formula	symmetry	method	result
Ru2ZrIn	P4/mmm	r2SCAN	ruthenium 4d density of states at the Fermi energy per eV per ruthenium atom 0.65; zirconium 4d density of states at the Fermi energy per eV per zirconium atom 0.45; indium 5s density of states at the Fermi energy per eV per indium atom 0.013; indium 5p density of states at the Fermi energy per eV per indium atom 0.20
LaSc2O2N	P-3m1	r2SCAN	lanthanum 5d density of states at the Fermi energy per eV per lanthanum atom 0.29; lanthanum 4f density of states at the Fermi energy per eV per lanthanum atom 0.084; scandium 3d density of states at the Fermi energy per eV per scandium atom 0.29; oxygen 2p density of states at the Fermi energy per eV per oxygen atom 0.034; nitrogen 2p density of states at the Fermi energy per eV per nitrogen atom 0.019
Na3AuIn2	Fd-3m	r2SCAN	gold 5d density of states at the Fermi energy per eV per gold atom 0.091; indium 5s density of states at the Fermi energy per eV per indium atom 0.15; indium 5p density of states at the Fermi energy per eV per indium atom 0.70
Sc2Rh5InSi2	P4/mbm	r2SCAN	scandium 3d density of states at the Fermi energy per eV per scandium atom 0.43; rhodium 4d density of states at the Fermi energy per eV per rhodium atom 0.25; indium 5s density of states at the Fermi energy per eV per indium atom 0.040; indium 5p density of states at the Fermi energy per eV per indium atom 0.14; silicon 3p density of states at the Fermi energy per eV per silicon atom 0.13